Calculated properties

Cd3TeSe2 [Fdd2], at 300 K
functional: r2SCAN+rVV10
frequency below which phonons contribute 50% of κ_L in 100 nm grains: 29 1/cm
frequency below which phonons contribute 90% of κ_L in 100 nm grains: 88 1/cm

LaAgCu2F8 [I-4]
functional: r2SCAN meta-GGA
remark: has imaginary modes; without LO-TO splitting
ω_max(Γ): 515 1/cm

Mg₂VO₃ [P-3m1]
functional: r2SCAN+U
volume per atom: 9.5 Å^3/atom

oxovanadium(IV) hydroxide [C2/c], 600 K
functional: r2SCAN+U+rVV10
median group speed of heat-carrying modes in the direction of poorest heat conduction: 2.4 km/s
κ-weighted median phonon lifetime for transport along the least conductive direction: 4.5 ps

Fe13Ge3 [Pm-3m]
functional: r2SCAN meta-GGA
average linear coefficient of thermal expansion (CTE) at 1000 K: 13.0 10⁻⁶/K
average linear coefficient of thermal expansion (CTE) at 1300 K: 12.8 10⁻⁶/K

BeGeAsP [Cc]
functional: r2SCAN meta-GGA
vib. free energy (50 K): 56 meV/atom
vib. free energy (100 K): 54 meV/atom
vib. free energy (200 K): 43 meV/atom
vib. free energy (298 K): 24 meV/atom
vib. free energy (600 K): -74 meV/atom
vib. free energy (1000 K): -259 meV/atom

KInBr3 [P-3]
functional: r2SCAN+rVV10 and r2SCAN
α_e: 4.09
electron-polaron binding energy E_b: 73 meV
electron-polaron mass m_pol: 2.4 m_0
hole Fröhlich parameter α_h: 7.59
average LO phonon energy: 17 meV

monoclinic yttrium oxytungstate, conduction electrons
functional: r2SCAN+SOC
remark: The electrons are so heavy that they may hop rather than move in bands, which the calculation assumes
thermoelectric power (TEP) at 900 K with doping of 1e+18 per cubic centimetre: -828 μV K⁻¹
thermoelectric power (TEP) at 900 K with doping of 1e+19 per cubic centimetre: -630 μV K⁻¹
thermoelectric power (TEP) at 900 K with doping of 1e+20 per cubic centimetre: -431 μV K⁻¹
thermoelectric power (TEP) at 900 K with doping of 1e+21 per cubic centimetre: -231 μV K⁻¹